First-principles data

With r2SCAN+rVV10, we obtain for the band of the symmetric Ge-H stretch of GeH3 bonded to Ge (one mode per cell) at the reacting site after the step GeH4(g) → GeH3* + H* (at the two atoms of one dimer (bare Si and bare Ge)) on otherwise H-terminated Si(001)-2×1 (simulation cell of 2.4 nm²) (remark: the product may have lower forms) a ν̃_harm of 2118 1/cm, a band position with Morse anharmonic correction of 2039 1/cm and a harmonic wavenumber with deuterium substituted for hydrogen of 1501 1/cm.